Calculated properties

Calculations on ZrTiCuIn in P4mm with PBEsol yield a density of states within about 0.2 eV of the Fermi level of 0.860 states/eV per atom, a shear modulus (Hill average) of 46.85 GPa, a Young's modulus (Hill average) of 124.2 GPa, an elastic constant C11 of 164.1 GPa, an elastic constant C12 of 80.41 GPa and an elastic constant C13 of 106.4 GPa.
With PBEsol, we obtain for RuO2 in P42/mnm (+0.5% uniaxial strain along [100]) a resistivity at 300 K of 39.5 μΩ cm. Experimentally, unstrained RuO2 (rutile, P42/mnm) has a resistivity of 35 μΩ cm (300 K).
With HSE06+BSE, we obtain for Ca2O8Sn3 in C2/m (+2% uniaxial strain along [010]) a refractive index at 589 nm with excitons of 1.955.
Calculations on LiGaSeS in I212121 with HSE06 yield a volume of 21.6 Å³ per atom.
Calculations on LaCoCu2 in R3m with HSE06 yield a density of states within about 0.2 eV of the Fermi level of 0.598 states/eV per atom and a mean Fermi velocity of 2.796 10⁵ m/s.
Calculations on Cl6GeNa2Sn in R3 (on the lattice of Na2SnGeBr6) with r²SCAN yield a lowest optical phonon at the zone centre (negative if imaginary) of 24.29 cm⁻¹.
With HSE06, we obtain for CaH6LuNa in P-6 (at 10 GPa) a volume of 9.4 Å³ per atom.
With MACE-MPA-0 (machine-learned potential), we obtain for AsP3Sn4Sr4 in Cm a formation energy of -0.60 eV per atom.
Calculations on cubic GaMn3 in Fm-3m with r²SCAN (remark: doubtful) yield a volume of 14.6 Å³ per atom.
Calculations on Mo2W in P-1 with HISS yield a calculated band gap of 0.00 eV.
With rSCAN, we obtain for AgAl4 in P-6m2 a density of states within about 0.2 eV of the Fermi level of 0.366 states/eV per atom.
Calculations on Br4CdV in C2/m with r2SCAN+D3(BJ) yield a net magnetic moment of 0.50 μB per atom.
Calculations on Ag3SSe3Ta in R3m (-0.75% biaxial strain in the (0001) plane) with BLYP yield a calculated band gap of 1.47 eV.
With r²SCAN, we obtain for Cu2LaSb2Zr in P-3m1 a Drude plasma energy (mean over directions) of 3.040 eV, a Drude plasma energy (in the basal plane) of 2.983 eV, a Drude plasma energy (along c) of 3.151 eV, a resistivity times mean free path, ρλ (mean over directions) of 24.15 10⁻¹⁶ Ω m², a resistivity times mean free path, ρλ (in the basal plane) of 25.19 10⁻¹⁶ Ω m² and a resistivity times mean free path, ρλ (along c) of 22.29 10⁻¹⁶ Ω m².
Calculations on MgCd5 in P-62m with PBEsol yield a resistivity from phonons at 300 K (in the basal plane) of 12.31 μΩ cm, a resistivity from phonons at 300 K (along c) of 8.977 μΩ cm, an electron-phonon coupling constant λ of 0.408 and an electrons' mean free path at 300 K of 13.54 nm.
Calculations on Ag3PS4 in P-43m (+0.5% biaxial strain in the (111) plane) with PET-MAD-S 1.6 (machine-learned potential) yield a lowest optical phonon at the zone centre (negative if imaginary) of 26.61 cm⁻¹.